Computed values

crystal & system & method & remark & C 1s binding energy shift relative to gas-phase Si(OC2H5)4 (C bonded to 2 H, O and C) [eV] \\
\hline
α-cristobalite SiO2(101) with 4.9 single silanols per nm² & C atom (in C6H15O6Si; bonded to 2 H, O and C; one of 2 alike) of the adsorbed product of the step O-Si(OEt)3* + O3 → O-Si(OEt)2(OCHMe-OOOH)* (earlier: Si(OEt)4 binds at O-H and loses OEt as EtOH), coverage 0.61 per nm² & HSE06 ΔSCF on r2SCAN+rVV10 geometries & not checked against measurements; the product may have lower forms & 0.39 \\